| compound | space group | case | theory | EA [eV] | experiment |
|---|---|---|---|---|---|
| β-Ga2O3 | C2/m | (110) surface, 6.0 Å film | HSE06@PBE | 4.72 | Ga2O3 (C2/m): electron affinity = 4 eV (approximate) |
| zinc-blende CdSe (110) | - | 6.5 Å film | PBE+D3(BJ) | 4.06 | CdSe (hexagonal, P63mc): electron affinity = 4.95 eV |
| molybdenum tungsten sulfide Mo3WS8 | - | freestanding sheet | DFT (LDA) | 4.26 | - |
| CdZn4Se5 | I-4m2 | (100) surface, 4.0 Å film | DFT-PBEsol | 3.52 | - |